Simulation summary

compound & space group & system & theory & result \\
\hline
Sc$_{3}$PtMn$_{2}$ intermetallic & P4/mmm & - & MACE-MPA-0 (machine-learned potential) & formation energy per atom -0.40 eV per atom \\
Cr$_{3}$Co intermetallic & Pm$\bar{3}$n & on the lattice of Cr3Pd & MS-PBEl & magnetic moment 0.65 μB per atom \\